DFT results

monoclinic HfO2, Sr–Si defect pair (Sr_Hf–Si_Hf), charge -1, spin 1/2, about C1 symmetry, nucleus: Hf with 7 O at 2.01 to 2.33 Å, 2.1 Å from the atom with the most spin; PBEsol on HSE06 geometries (remark: this charge is never the stable one; the isotropic part lacks core polarization); A_iso(¹⁷⁷Hf): -10.4 MHz; dipolar ¹⁷⁷Hf hyperfine coupling constant T (A∥ = a_iso + 2T): 0.58 MHz
initially bare ZrN(100), after adsorbing 14.3 H per nm², 0.84 nm² cell; r2SCAN+rVV10 (remark: a rebuilt layer, which a real surface needn't reach); mean Bader charge before modification of surface Zr bonded to 2 H of the added atoms: 1.99 e; avg. Bader partial charge, surface Zr carrying 2 added H, after modification: 2.11 e; ⟨d(Zr–N)⟩ of the intact back bonds before modification for surface Zr bonded to 2 of the added H atoms: 2.263 Å; avg. Zr-N back bond length, modified surface, intact bonds, surface Zr with 2 added H: 2.278 Å
gas-phase dissociation Ru(CO)(tBu-dad) → Ru(tBu-dad) + CO, tBu-dad: 1,4-di-tert-butyl-1,4-diazabutadiene; ωB97M-V//ωB97X-D3(BJ) (remark: not checked against measurements; far from the other functionals; a ground state's spin is unsure); energy required to break the bond at T = 0 K: 2.05 eV
low-density amorphous InGaZnO4 (5.24 g/cm³), O atom (bonded to 2 Ga and 1 Zn; 2.97 Å from the defect) at an O vacancy holding one H (charge -1; as H on metal; the missing O was bonded to 2 In and 1 Zn; nearest metals In at 1.5 Å, In at 1.8 Å, Zn at 2.1 Å, Ga at 3.3 Å and Zn at 3.5 Å); HSE06 on r2SCAN geometries (remark: such values missed their lab check; a learned potential made the glass; it may ionize in a larger cell; metals trap two of the electrons, and in HSE06 such forms are almost never as stable as charge +1; the sign means little, as η is near 1); ¹⁷O quadrupole coupling constant (C_Q): -3.55 MHz
interstitial Rh impurity in hydrogenated silicon carbonitride dielectric (amorphous SiCN:H, [H] = 21 at.%), net charge +2, mean of per-cell minimum-energy sites; DFT-r2SCAN (remark: the glass is a bond-switching model; the guest binds to a flaw of the glass in some cells; charge or spin leaves the guest in some cells); net atomic charge of Rh from Bader analysis: -0.12 e; total magnetic moment: 1 μ_B
short-circuited TiN(111)/ZrO2(001)/TiN(111) capacitor with a polar Pca2_1 film and Ti-terminated electrodes, 8 cation planes thick, rock-salt TiN strained to fit the film, abrupt single-domain model, polarization counted from cubic fluorite, with 1/2 F added for each outermost cation at its top interface, at the bottom electrode; RPBE on r2SCAN+rVV10 geometries (remark: the same calculation in r2SCAN+rVV10 missed its lab check; a band edge is near the Fermi level in r2SCAN+rVV10, so carriers may spill into the film; electrons in the film probably pin an interface's barrier; includes any change in the interface's bonding); ΔΦ_B for electrons (P away from electrode − P toward electrode): 0.53 eV
α-Al2O3 in R-3c, Zn–C defect pair (Zn_Al–C_Al), charge +2, spin 1, about C1 symmetry, nucleus: O with 3 Al at 1.86 to 2.06 Å, 2.73 Å from the atom with the most spin; r2SCAN on HSE06 geometries (remark: in a test radical the isotropic part was over 25% off the all-electron value); Fermi contact hyperfine coupling a_iso of ¹⁷O: -43.1 MHz; anisotropic ¹⁷O hyperfine coupling constant b (A∥ = a + 2b): -53.1 MHz
zircon-type ZrSiO4, H–Al defect pair (H_i–Al_Si), charge +1, spin 1/2, about C1 symmetry, nucleus: O with 1 Al at 1.81 Å and 2 Zr at 2.23 to 2.34 Å, with the most spin; PBEsol on HSE06 geometries; Fermi contact hyperfine coupling a_iso of ¹⁷O: -17.7 MHz; anisotropic ¹⁷O hyperfine coupling constant b (A∥ = a + 2b): -68.7 MHz; e²qQ/h for ¹⁷O: -6.57 MHz; net spin within the atom's Voronoi cell: 0.472 electrons
a free-standing (010) film of 6 cation layers cut from antipolar orthorhombic (Pbca) Hf0.5Zr0.5O2, indexed on a 10.0 × 5.2 × 5.1 Å cell, Hf and Zr in alternate planes, with 2 HF taken up on each face per 51 Å² cell; r2SCAN+rVV10 (remark: not checked against measurements; the bare film is only metastable); binding energy per adsorbed HF relative to the pristine film (negative for favorable binding): -2.854 eV
bare W(110), C atom (bonded to 3 C and Ru, and to W of the surface) of intact adsorbed (2,4-dimethylpentadienyl)(ethylcyclopentadienyl)ruthenium, coverage 0.88 per nm²; RPBE ΔSCF on r2SCAN+rVV10 geometries (remark: its lab check passed, but had no case like this; partly dissociated, with a bond stretched by over 18%); C 1s core-level binding energy (CLBE, Fermi-level reference, aligned to one measured peak): 284.92 eV
pristine (0001) facet of Ru, ordered monolayer of the phosphonic acid C7H9O3P (R-PO(OH)2 → RPO3H* + ½ H2, R = benzyl), molecules packed at 3.17 per nm², 1 to a cell; r2SCAN+rVV10 on rev-vdW-DF2 geometries (remark: not checked against measurements); monolayer formation energy per molecule from the uncoated substrate and the vapor (negative values favorable): -2.77 eV; work function of the bare surface: 5.17 eV
the reaction CH3CH2I* → CH3CHI* + H* on Ir(111) precovered with 1.9 (EtCp) per nm², 1.61 nm² cell; rev-vdW-DF2 (remark: this method missed its lab check on clean surfaces' barriers; any barrier to entering the layer is left out; a reactant or product has no intact minimum); apparent activation energy relative to the gas-phase reactant: 0.10 eV
hexagonal ZnS in P63mc, hexagonal wurtzite, tensile loading parallel to [0001], cell otherwise free to deform; DFT-r2SCAN; length of the most stretched Zn–S bond at 0% tensile strain: 2.338 Å; length of the most stretched Zn–S bond at 1% tensile strain: 2.350 Å; length of the most stretched Zn–S bond at 2.5% tensile strain: 2.366 Å; length of the most stretched Zn–S bond at 5% tensile strain: 2.401 Å; length of the most stretched Zn–S bond at 7.5% tensile strain: 2.446 Å; length of the most stretched Zn–S bond at 10% tensile strain: 2.501 Å
H-passivated Si(111) (one H per top-layer Si), recoil ejection of SiH from the surface, kick 50° from the outward normal at a random open azimuth to the whole SiH group, which has 3 Si-Si bonds to the surface and whose Si lies 1.50 Å below the highest atom, 1.15 nm² cell at 0 K; DFT-r2SCAN (remark: on a coarse k-mesh that may miss the band edges); theoretical bandgap (E_g) of the slab model before recoil momentum is imparted: 1.46 eV
α-MoO3 in Pnma, B on Mo's site; r2SCAN+rVV10 with HSE06 band edges (remark: the host's gap is unsure; the carriers probably lie mostly on the host's atoms); E(+2/+1) - E_VBM: 0.63 eV; E_CBM - E(+2/+1): 2.62 eV; E(+1/0) - E_VBM: 2.00 eV; E_CBM - E(+1/0): 1.25 eV; E(0/-1) - E_VBM: 2.46 eV; E_CBM - E(0/-1): 0.79 eV
GaP(110) (clean surface), reaction Te(C2H5)2(g) → TeC2H5* + C2H5* (dissociative adsorption; TeC2H5 goes to the Ga atom and C2H5 to the P atom) at two bonded surface atoms (bare Ga and bare P), lateral cell size 1.25 nm²; HSE06-D3(BJ)//r2SCAN+rVV10 (remark: its k-points omit Γ, so the gap may be too wide); theoretical thin-slab E_g including surface states prior to reaction: 2.34 eV; slab HOMO energy vs. vacuum before reaction: -6.03 eV; lowest unoccupied energy level of the starting slab with respect to vacuum: -3.69 eV; theoretical HOMO–LUMO gap of the thin slab at the TS (including surface states): 1.70 eV; theoretical post-reaction bandgap of the thin slab with surface states included and the products still adsorbed: 1.75 eV